When MoCrAl3Si in Pc is calculated with PBEsol, the total magnetic moment per atom is 0.00 μB/atom.